r²SCAN+rVV10 gives rutile TiO2 with 4 Al for Ti and 2 O vacancies in 12 formula units (lowest arrangement found, stress-free, space group Pmma, the ideal rutile cell's axes a ≤ b) (remark: not checked against measurements) a lattice constant a of 4.517 Å, a lattice constant b of 4.517 Å, a lattice constant c of 2.941 Å, a volume per formula unit of 29.95 Å³ and a largest deviation of a cell angle from 90° of 3.5 degrees.